Computed values

(100)-oriented Al4 U1 surface in Imma, #74
functional: r²SCAN
surface energy: 1.35 J/m²

(110)-oriented Ag2 Cd1 Se3 Si1 Te1 surface in Cm, #8
functional: r2SCAN+rVV10
surface energy: 0.46 J/m²

(102)-oriented O3 P4 S6 surface in P21/m, #11
functional: r2SCAN+rVV10
surface energy: 0.13 J/m²

(11-23)-oriented Co1 La2 Ni1 O6 surface in R-3, #148
functional: r²SCAN
remark: may be polar
surface energy: 1.44 J/m²

(321)-oriented Ca1 In1 surface in Pm-3m, #221
functional: r2SCAN+rVV10
remark: perhaps lowered by a distortion
surface energy: 0.86 J/m²

Ti4Nb3Mo2 in P-1, (010) surface
functional: r²SCAN
surface energy: 2.17 J/m²

(01-12)-oriented Al4 La1 Sc1 surface in R-3m, #166
functional: r2SCAN+rVV10
surface energy: 1.38 J/m²

La5Pt4 in C2/m, (201) surface
functional: r²SCAN
surface energy: 0.75 J/m²